crystal  symmetry  system  method  remark  result
LiSrAs  #62  -  HSE  -  theoretical energy gap 1.69 eV
SrMg2Rh2  #139  neutral Rh vacancy, 25-atom cell  r²SCAN+D3(BJ)-ATM  -  electronic density of states near the Fermi level (within about 0.4 eV) 0.408 states/eV per atom
V2NbTa2C5  R-3m  Ge substituting for C (next to 3 Nb and 3 V), 1 in 20  rev-vdW-DF2  doubtful: the cells may differ in a second way, such as a distortion that only some of them made, so their differences needn't come from the stated change  electronic density of states near the Fermi level (within about 0.4 eV) 0.370 states/eV per atom
PtAgCu3  #107  neutral Pt vacancy, 45-atom cell, from the pure elements  OFR2  doubtful: it includes the strain energy of another functional's geometry  energy of formation 1.52 eV